formula  space group  case  method  remark  result
Ti₂Pt₉Zn  P4/mmm, #123  neutral missing Ti atom (v_Ti), 24-atom cell, from the pure elements  PET-MAD-S 1.6 (machine-learned potential)  -  energy of formation 4.3 eV
WAl₅  P6₃22, #182  Au dopant on an Al site (Au_Al) (site 1 of 3), 1 in 30  PBEsol  -  mean density of states in a window of roughly ±0.4 eV centred on EF 0.290 states/eV per atom
Sc₃Pt₂Ga₃  -  (101̄0)-oriented film, about 12 Å thick (on the ordered crystal's own axes)  BEEF-vdW  -  mean density of states in a window of roughly ±0.2 eV centred on EF 0.559 states/eV per atom
Ag8Ge  -  (100) film, about 9 Å thick  PBEsol  -  lattice constant a 4.053 Å; b-axis length 8.610 Å; mean distance to the closest neighbouring atom 2.777 Å; z_max − z_min of the atomic positions 6.991 Å
TiTa2Si2  P4/mbm  (100) surface, 9.9 Å film  HSE06  -  mean density of states in a window of roughly ±0.2 eV centred on EF 0.499 states/eV per atom
Cu₉Sn₂Sb  C2/m, #12  -  PBEsol  -  mean density of states in a window of roughly ±0.4 eV centred on EF 0.293 states/eV per atom
AuAgSn₂ (001)  P2₁/m, #11  7.0 Å film  PBEsol  -  E_vac − EF 4.0 eV
Rb2CdF4  I4/mmm  -  r2SCAN  -  ΔEf -2.8 eV atom⁻¹
Co₅Sn₇  I4mm, #107  Fe dopant on a Co site (Fe_Co) (9-fold site), 1 in 15  PBEsol  -  energy of substitution 0.4 eV
Ca₂Cu₂Ga (010)  C2/c, #15  11.1 Å film  HSE06  -  theoretical band gap 0.0 eV
Sc4InGaN2  P-6m2  -  LDA  -  mean density of states in a window of roughly ±0.4 eV centred on EF 0.537 states/eV per atom
Ti₅Rh₄Pt (101)  P4/mmm, #123  11.4 Å film  WC  doubtful: it includes the strain energy of another functional's geometry  surface energy γ 2.5 J m-2
Cs₂NbClI₅  I4mm, #107  K dopant on a Cs site (K_Cs), 25% K  MS0  -  mean density of states in a window of roughly ±0.4 eV centred on EF 0.649 states/eV per atom
Ta₂Nb₂Ru (110)  I4/mmm, #139  9.0 Å film  vdW-DF3-opt1  -  E_vac − EF 4.6 eV
Ag₄InBi  F4̄3m, #216  Sn dopant on an In site (Sn_In), 1 in 4  LDA  doubtful: it includes the strain energy of another functional's geometry  energy of substitution -0.2 eV
URh₂Ge₂  P4/nmm, #129  -  PBEsol  not the ground state  mean density of states in a window of roughly ±0.2 eV centred on EF 1.917 states/eV per atom; DOS spin polarization near EF 64.50 %; largest atomic spin magnetic moment 1.867 μB